Computed values

## La3PTe2 [I4/mmm, no. 139]
DFT (PBEsol) results
volume: 30.6 Å³/atom

## TaSTe [P-6m2], N substituting for S, 25% N
PBE+D3(BJ) results
lattice constant a: 3.309 Å
lattice constant c: 12.85 Å
mean distance from the doped site to its 3 nearest neighbours: 2.091 Å
change in volume per atom: -5.423 %

## Mg2CdZnS4 [P3m1], (11-20) surface, 8.1 Å film
RPBE results
remark: doubtful: it includes the strain energy of another functional's geometry
surface energy: 0.40 J/m2

## Ga2BiSbTe6, two-dimensional structure
PW91 results
remark: doubtful: it includes the strain energy of another functional's geometry
energy of mixing from Bi3SbTe6 and Ga3SbTe6 as such sheets: 23.36 meV/atom

## ScVAl2Sb2 [F222, no. 22]
PET-OMat-S (machine-learned potential) results
volume: 19.5 Å³/atom

## WTiTe3Se, two-dimensional structure
r2SCAN meta-GGA results
remark: doubtful: it includes the strain energy of another functional's geometry
energy of mixing from WTiTe4 and WTiSe4 as such sheets: -18.16 meV/atom

## WMoSi4 (010) surface [Cmmm, no. 65], film 15.8 angstroms in thickness
DFT-LDA results
remark: doubtful: it includes the strain energy of another functional's geometry
surface energy: 2.72 J/m2

## LaFe4P12 [Im-3, no. 204], neutral Fe vacancy (V_Fe), relative to the pure elements, supercell of 34 atoms
PET-OMat-S (machine-learned potential) results
defect formation energy: 4.36 eV

## PtTe [R-3m, no. 166], substitutional Br impurity at the Te site (Br_Te), 1/14 substitution
rev-vdW-DF2 results
substitution energy: 0.24 eV

## WMoN2 (11-20) surface [P3m1, no. 156], film 5.8 angstroms in thickness
SevenNet-0 (machine-learned potential) results
surface energy: 1.08 J/m2

## Mg4SnPbO8 [F-43m, no. 216]
PBEsol+D3(BJ) results
remark: doubtful: it includes the strain energy of another functional's geometry
energy of mixing from Mg2PbO4 and Mg2SnO4 in the Fd-3m structure: 3.367 meV/atom

## GeFe2O4 [Fd-3m], neutral Ge vacancy, 28-atom cell
DFT (PBEsol) results
spin polarisation near the Fermi level: -39.07 %
largest spin moment on one atom: 3.647 μB